DD-PBE0 on r2SCAN geometries run on zinc interstitial in amorphous SrTiO3, total charge +2, E_F halfway between the band edges, sample mean over cells with the metal at each cell's lowest-energy site (remark: not checked against measurements; a learned potential made the glass) finished: dissolution energy with respect to a free Zn atom = -2.34 eV